DFT results

Ag₂MgSi₂Y (space group #164) | PBEsol | lowest optical phonon at the zone centre (negative if imaginary) 80.67 cm⁻¹
ordered Ag₂AuTa₀.₅Nb₀.₅S₄ (space group #115), (001) biaxial strain, ε∥ = -3%, ε⊥ = 0 | SevenNet-0+D3(BJ) (machine-learned potential) | energy relative to the unstrained cell 9.921 meV/atom | mean in-plane stress, positive in tension -2.324 GPa
PbSe₄Sr₃ (space group #123), biaxially strained by +1% in the (001) plane | r2SCAN+rVV10 | volume 31 Å³/atom
CoIr₁₀Ni (space group #139) | HSE06 | theoretical band gap 0.0 eV
FHLa₂SeTe (space group #44) | r2SCAN (remark: doubtful) | hole mass (harmonic mean over directions) 0.659 m_e
O₄Rb₄Ru (space group #12), +2.25% shear, axes [100] and [010] | r2SCAN | lowest optical phonon at the zone centre (negative if imaginary) 73.92 cm⁻¹
GaPSSe₃ (space group #1), (001) biaxial strain, ε∥ = +1.5%, ε⊥ = 0 | PBEsol | static dielectric constant 10
Cl₆GeK₂ (space group #87) | r2SCAN | theoretical smallest direct gap 2.448 eV
ordered Mg₀.₇₅Zn₀.₂₅S₀.₅Se₀.₂₅Te₀.₂₅ (space group #6) | r2SCAN | mean distance from Zn to its 4 nearest neighbours 2.484 Å | mean distance from Mg to its 4 nearest neighbours 2.560 Å
CHf₂N₂Zr (space group #139) | PBEsol (remark: without LO-TO splitting) | highest zone-center phonon 588 cm-1
ordered Hf₀.₅Ti₀.₅O₂ (space group #109) | HSE06 | theoretical band gap 4.0 eV [experiment: Hf0.5Ti0.5O2 (orthorhombic, Pbcn): optical gap = 3.42 eV (film, as deposited, indirect allowed transition, XPS Hf:Ti 0.48:0.52, optical absorption)]
AlMo₂Ti (space group #216) | EAM (force field) | shear modulus (Hill average) 51.84 GPa | Young's modulus (Hill average) 138.1 GPa | elastic constant C11 183.4 GPa | elastic constant C12 113.7 GPa | elastic constant C44 67.63 GPa | Poisson's ratio (Hill average) 0.332